First-principles data

r2SCAN meta-GGA run on c-BAs, B-site Ti, charge-neutral, 1 unpaired spin, Ti relaxed off-center to an interstitial-like position next to a vacancy (remark: rough, as its electronic state depends on the k-points) finished: distance from Ti to B (the nearest B among the neighbors of Ti and of its starting site) = 2.19 Å, stretching force constant between Ti and B (the nearest B among the neighbors of Ti and of its starting site) = 5.2 eV/Å², distance from Ti to B (the 2nd to 3rd nearest B among the neighbors of Ti and of its starting site) = 2.22 Å, stretching force constant between Ti and B (the 2nd to 3rd nearest B among the neighbors of Ti and of its starting site) = 6.2 eV/Å², distance from Ti to As (the 2 nearest As among the neighbors of Ti and of its starting site) = 2.41 Å, stretching force constant between Ti and As (the 2 nearest As among the neighbors of Ti and of its starting site) = 9.0 eV/Å²